hexagonal TaN (P63/mmc), O atom occupying a N lattice site (ON), 1 out of 18 by GGA-PBEsol (remark: doubtful: it includes the strain energy of another functional's geometry) => substitution energy -0.3 eV
3C-SiC (F-43m), B substituting for Si, 1 in 16 by MACE-MPA-0 (machine-learned potential) => substitution energy 1.5 eV